Computed values

Compound & System & Functional & Remark & Transition-state energy (relative to the separated reactants) [eV] \\
\hline
α-cristobalite SiO2(101) with 4.9 single silanols per nm² & etch step (*O)2SiF2 + HCl(g) + NH3(g) → (*O)SiClF2 + *OH + NH3(g) (HCl breaking the Si-O back bond, with NH3 as the proton's relay; once the site has reacted with 1 HF), 1.63 nm² cell & rev-vdW-DF2//r²SCAN+rVV10 & r2SCAN+rVV10 missed its lab check on barriers; a higher saddle may lie on the way; the saddle covers only a later part of the step & -0.51 \\